## monoclinic (P21/c) Hf0.5Zr0.5O2 where Al and Ti occupy 6.25% and 3.12% of the cation sites and compensating vacancies occupy 1.56% of the O sites, cell and ions relaxed to zero stress, single Zr15Hf14Al2TiO63 SQS cell
hybrid DFT (HSE06) results
remark: not checked against measurements
pseudocubic short-axis length: 5.121 angstrom
middle pseudocubic lattice parameter: 5.134 angstrom
longest pseudocubic lattice constant: 5.317 angstrom

## HfO2 in the orthorhombic Pbcn structure with 12.5% La on the cation sublattice and 3.12% charge-compensating vacancies on the O sublattice, in-plane lattice fixed to the polar phase's (001) plane at -2% biaxial strain, most stable orientation of this phase, one Hf28La4O62 special quasirandom structure
DFT (r2SCAN) results
remark: not checked against measurements
pseudocubic short-axis length: 5.005 angstrom
middle pseudocubic lattice parameter: 5.184 angstrom
longest pseudocubic lattice constant: 5.693 angstrom

## (Mg, Ta) co-doped monoclinic HfO2 (P21/c) with 3.12% Mg and 6.25% Ta on the cation sites, cell and ions relaxed to zero stress, single Hf29Ta2MgO64 SQS cell
DFT (LDA) results
remark: not checked against measurements
pseudocubic short-axis length: 5.036 angstrom
middle pseudocubic lattice parameter: 5.130 angstrom
longest pseudocubic lattice constant: 5.206 angstrom

## monoclinic ZrO2 of space group P21/c doped with Sc at a 3.12% cation-site fraction and H at a 1.56% anion-site fraction, cell and ions relaxed to zero stress, single Zr31ScO63H SQS cell
DFT-PBEsol results
remark: not checked against measurements
pseudocubic short-axis length: 5.130 angstrom
middle pseudocubic lattice parameter: 5.203 angstrom
longest pseudocubic lattice constant: 5.296 angstrom

## polar Pca2₁ phase of HfO2 with 6.25 cat.% Sc and compensating vacancies on 1.56% of O sites, in-plane lattice fixed to the polar phase's (111) plane at +1% biaxial strain, most stable orientation of this phase, one Hf30Sc2O63 special quasirandom structure
r²SCAN+rVV10 results
remark: not checked against measurements
pseudocubic short-axis length: 5.035 angstrom
middle pseudocubic lattice parameter: 5.079 angstrom
longest pseudocubic lattice constant: 5.244 angstrom

## polar orthorhombic (Pca21) ZrO2 with Al on 12.5% of the cation sites and compensating vacancies on 3.12% of the O sites, clamped to the polar phase's (111) plane at +2% biaxial strain, in its own lowest orientation, one quasi-random Zr28Al4O62 cell
r²SCAN+rVV10 results
remark: not checked against measurements; the best-oriented polar phase is strongly distorted
pseudocubic short-axis length: 5.053 angstrom
middle pseudocubic lattice parameter: 5.103 angstrom
longest pseudocubic lattice constant: 5.262 angstrom

## Y:HfO2 in the antipolar Pbca phase, 6.25 cation% Y, with compensating V_O on 1.56% of O sites, in-plane lattice fixed to the polar phase's (001) plane at +2% biaxial strain, most stable orientation of this phase, one Hf30Y2O63 special quasirandom structure
DFT-PBEsol results
remark: not checked against measurements
pseudocubic short-axis length: 4.947 angstrom
middle pseudocubic lattice parameter: 5.134 angstrom
longest pseudocubic lattice constant: 5.346 angstrom

## polar orthorhombic ZrO2 (space group Pca2_1) with 6.25% of the cations replaced by Al and 6.25% by Ta, in-plane lattice fixed to the polar phase's (001) plane at +2% biaxial strain, most stable orientation of this phase, one Zr28Al2Ta2O64 special quasirandom structure
DFT-PBEsol results
remark: not checked against measurements
pseudocubic short-axis length: 4.959 angstrom
middle pseudocubic lattice parameter: 5.112 angstrom
longest pseudocubic lattice constant: 5.362 angstrom

## (Sc, Cl)-codoped Hf0.5Zr0.5O2 in the antipolar Pbca structure (6.25% cation and 3.12% anion substitution, respectively), cell and ions relaxed to zero stress, single Hf15Zr15Sc2O62Cl2 SQS cell
DFT-PBEsol results
remark: not checked against measurements
pseudocubic short-axis length: 5.030 angstrom
middle pseudocubic lattice parameter: 5.084 angstrom
longest pseudocubic lattice constant: 5.259 angstrom

## antipolar orthorhombic Pbca HfO2 with cation fractions of 6.25% lanthanum and 6.25% vanadium, cell and ions relaxed to zero stress, single Hf28La2V2O64 SQS cell
DFT-PBEsol results
remark: not checked against measurements
pseudocubic short-axis length: 5.017 angstrom
middle pseudocubic lattice parameter: 5.072 angstrom
longest pseudocubic lattice constant: 5.230 angstrom

## monoclinic P21/c Hf0.25Zr0.75O2 with 12.5% cation-site La doping and 3.12% of O sites vacant for charge compensation, cell and ions relaxed to zero stress, single Zr21Hf7La4O62 SQS cell
r²SCAN+rVV10 results
remark: not checked against measurements
pseudocubic short-axis length: 5.203 angstrom
middle pseudocubic lattice parameter: 5.262 angstrom
longest pseudocubic lattice constant: 5.344 angstrom

## P21/c monoclinic phase of ZrO2 with Sn dopants occupying 6.25% of cation sites, in-plane lattice fixed to the polar phase's (001) plane at 0% biaxial strain, most stable orientation of this phase, one Zr30Sn2O64 special quasirandom structure
DFT (LDA) results
remark: not checked against measurements
pseudocubic short-axis length: 5.014 angstrom
middle pseudocubic lattice parameter: 5.217 angstrom
longest pseudocubic lattice constant: 5.233 angstrom